Computed values

Cu-Ni-Co compound Cu2NiCo in P4/mmm; PET-OMat-S (machine-learned potential) (remark: doubtful: the cell and its end members may not have kept one structure); energy of mixing from Ni3Co and Cu3Co in the Pm-3m structure 23.16 meV/atom